Simulation summary

| compound | space group | case | theory | remark | isotropic ⁶¹Ni hyperfine interaction [MHz] |
|---|---|---|---|---|---|
| monoclinic ZrO2 | P21/c | Ni on Zr's site, charge -1, spin 1/2, about C1 symmetry, nucleus: Ni with 6 O at 1.86 to 2.19 Å, part of the defect and with the most spin | DD-PBE0 on HSE06 geometries | transition-metal guests' couplings missed their lab check; much of the isotropic part may be the PAW potential's error; the orbital term is left out, and may be large | 37.2 |
| BN | F-43m | Ni_B defect, charge -1, spin 1, about Cs symmetry, nucleus: Ni with 4 N at 1.81 to 1.82 Å, part of the defect and with the most spin | DD-PBE0 on HSE06 geometries | transition-metal guests' couplings missed their lab check; much of the isotropic part may be the PAW potential's error; the orbital term is left out, and may be large | 41.6 |